formula  symmetry  theory  result
La5Ir3Al2  I213  r²SCAN  bulk modulus B 74 GPa
YGaO3  P63/mmc  r²SCAN  electron DOS effective mass 0.38 m₀; conduction band effective density of states N_c at room temperature 5.8e+18 cm^-3; energy separation to the next conduction band 1.01 eV; hole effective mass m_p* 1.4 m₀; m*_DOS,h 2.1 m₀; VB effective density of states at room temperature 7.6e+19 cm^-3
PrMnSi2  Cmcm  r²SCAN  shear modulus G 66.9 GPa; E-modulus 158 GPa; ν 0.18; crystal density 5.54 g/cm^3; bulk modulus 82.8 GPa; A_U 0.21
VPt9Al2  P4/mmm  r²SCAN  calculated VBM–CBM gap 0.00 eV
Cs2AgPdO4  Amm2  r²SCAN  E_above_hull 42 meV per atom; cohesive energy E_c 3.30 eV per atom; crystal density 4.68 g/cm^3
Ni7GeSb2  I4/mmm  r²SCAN  D(E_F) with spin-orbit interaction 0.29 per eV per atom
ordered W0.75Mo0.25  P2/m  r²SCAN  CIELAB lightness L* 80; redness (a*) -1; CIE 1976 b* coordinate 3; C* value in CIELAB color space 3
Ba2Pd4GaSn  P-3m1  r²SCAN  Ba 5d PDOS at E_F (states/eV/Ba atom) 0.45; Pd 4d PDOS at E_F (states/eV/Pd atom) 0.25; Ga 4s PDOS at E_F (states/eV/Ga atom) 0.061; Ga 4p PDOS at E_F (states/eV/Ga atom) 0.62; Sn 5s PDOS at E_F (states/eV/Sn atom) 0.041; Sn 5p PDOS at E_F (states/eV/Sn atom) 0.83
lithium cadmium borate  P-1  r²SCAN  pressure derivative of the band gap 47.0 meV/GPa; calculated derivative of the band gap with respect to ln V -3.76 eV; calculated direct-gap volume deformation potential a_V -1.97 eV; bulk modulus 80.1 GPa
RbCmCl4  P-1  r2SCAN+rVV10  average Rb Bader charge 0.87 e; average Bader charge of Cm 2.07 e; average Cl Bader charge -0.74 e
Ag3InTiTe4  P-43m  r2SCAN+rVV10  average volume of silver atoms by Bader partitioning 25.8 Å3; average volume of indium atoms by Bader partitioning 33.5 Å3; average volume of titanium atoms by Bader partitioning 12.4 Å3; average volume of tellurium atoms by Bader partitioning 42.0 Å3
Sr2CoPdO6  P-1  r2SCAN+U  cobalt 3d occupation number per atom 6.8; occupied Co 3d band center relative to the Fermi level -4.76 eV; palladium 4d occupation number per atom 7.7; occupied Pd 4d band center relative to the Fermi level -4.15 eV; oxygen 2p occupation number per atom 5.0; occupied O 2p band center relative to the Fermi level -2.24 eV
CrPSe3  Pnma  r2SCAN+rVV10  chromium electric field gradient (V_zz) 0.95 ×10²¹ V/m²; (V_xx − V_yy)/V_zz at the Cr site 0.32; magnitude of e²qQ/h at the Cr site 3.43 MHz; highest nuclear quadrupole resonance frequency of chromium 1.75 MHz; phosphorus electric field gradient (V_zz) -6.63 ×10²¹ V/m²; (V_xx − V_yy)/V_zz at the P site 0.15
Bi3WO7  C2  HSE06  calculated VBM–CBM gap 1.57 eV
HfNiPtCu  I-4m2  r²SCAN  unscreened plasma frequency 4.68 eV; Fermi-surface rms average of v_F 5.80 ×10⁵ m/s; ρ_0λ product 13.8 ×10⁻¹⁶ Ω m²; lowest free-carrier plasma energy 4.21 eV; max. plasma freq. 5.49 eV; figure of merit ρλ along the optimal transport axis 9.81 ×10⁻¹⁶ Ω m²
Tl2CuAsO4  P21  r²SCAN  arsenic 4s occupation number per atom 0.6; normalized first moment of the occupied As 4s projected density of states about the VBM -9.58 eV; arsenic 4p occupation number per atom 1.2; normalized first moment of the occupied As 4p projected density of states about the VBM -6.10 eV; oxygen 2p occupation number per atom 4.9; normalized first moment of the occupied O 2p projected density of states about the VBM -3.93 eV